Simulation summary

r2SCAN+SOC run on tetragonal ZnAg4Sc5 (P4/mmm, #123) finished: average DOS within approximately ±0.2 eV of the Fermi level = 0.744 states/eV per atom
DFT (PBEsol) run on tetragonal ordered Mg0.5Zn0.5Ag (P4/mmm, #123) finished: formation energy = -0.16 eV per atom
DFT (PBEsol) run on rhombohedral Tl3AsTe3 (R3m, #160) finished: formation energy = -0.13 eV per atom
DFT (PBEsol) run on hexagonal LaSeF (P63/mmc, #194), -1% (0001) biaxial strain finished: low-frequency dielectric constant = 18.2
DFT (r2SCAN) run on monoclinic ZnSnPb2Se4 (Pm, #6) finished: calculated density = 5.832 g/cm3, ⟨d_NN⟩ = 2.673 Å, cell parameter a = 6.221 Å, b = 4.167 Å, c = 10.07 Å, β (conventional cell) = 94.42 °
DFT (PBEsol) run on Cu4InSn2Sb (Pmm2) finished: formation energy = 0.02 eV per atom
DFT (PBEsol) run on tetragonal FeMo3V4 (P4/mmm, #123) finished: cell volume per atom = 13.5 Å^3/atom
DFT-LDA run on tetragonal PtFe2B2 (P4/mbm, #127) (remark: without LO-TO splitting) finished: maximum zone-center phonon frequency (no LO-TO splitting) = 731 cm^-1